{"compound": "gas-phase reaction PH2(vinyl) → PH2 + vinyl", "method": "PBE0-D3(BJ)", "d(P-C) to the leaving ligand in the reactant [Å]": 1.823, "total WMBO to the leaving ligand": 1.01, "relaxed force constant of the dissociating bond [N/m]": 311, "net Bader charge on the leaving group in the reactant [e]": -0.54, "electronic bond dissociation energy without fragment relaxation [kJ/mol]": 367}
{"compound": "gas-phase reaction PMe3 → PMe2 + Me", "method": "PBE0-D3(BJ)", "d(P-C) to the leaving ligand in the reactant [Å]": 1.839, "total WMBO to the leaving ligand": 0.98, "relaxed force constant of the dissociating bond [N/m]": 291, "net Bader charge on the leaving group in the reactant [e]": -0.52, "electronic bond dissociation energy without fragment relaxation [kJ/mol]": 352}